Simulation summary

Crystal	Space group	Case	Theory	Remark	Result
ScAl3N4	R3m	-0.75% biaxial strain in the (0001) plane	PET-MAD-S 1.6 (machine-learned potential)	-	E_strain 1.785 meV/atom; avg. in-plane stress (+ = tension) -3.346 GPa
A15 V3Ga	Pm-3n	+3% biaxial strain in the (001) plane	LDA	-	cell volume per atom 13.1 Å^3/atom
LiFeF4	I-4, no. 82	-	r2SCAN	doubtful	harmonic mean of the directional hole effective masses 4.838 mₑ
TiRh2	Cmmm, no. 65	(001)-plane biaxial strain: +1%	PBEsol	without LO-TO splitting	highest optical phonon frequency at Γ 273 cm^-1
Y3CuZn2	P-3m1, no. 164	-	PBEsol	-	ρ(300 K) 80.3 micro-ohm cm
Rb2OsO2F4	C2/m, no. 12	-	HSE06	-	calculated electronic band gap 3.18 eV
Mn3Ir	Pm-3m, no. 221	-	LDA	doubtful	ΔHf -0.08 eV/atom
TaMn4Ru	F-43m, no. 216	(111)-plane biaxial strain: +1%	rVV10	-	cell volume per atom 12.8 Å^3/atom